Zn₅Se₄Te (space group R3m) was studied in SevenNet-0 (machine-learned potential), where its elastic constant C44 equals 16.32 GPa, its Poisson's ratio (Hill average) equals 0.342, its longitudinal speed of sound in a polycrystal equals 3.922 km/s, its transverse speed of sound in a polycrystal equals 1.921 km/s and its elastic Debye temperature equals 220.5 K.

L12-ordered Au₃Cu (-1% isotropic strain within the (110) plane) was studied in PET-OMat-S (machine-learned potential), where its energy relative to the unstrained cell equals 1.249 meV/atom and its mean in-plane stress, positive in tension equals -1.208 GPa.

Within rVV10, W₂ReTe₄Se₂ (space group P3m1) (remark: doubtful) is found to have a net moment of 0.01 μB per atom.

NbCoNiAl (space group F-43m) (-1% biaxial strain in the (001) plane) was studied in revTPSS, where its volume equals 12.9 Å³ per atom.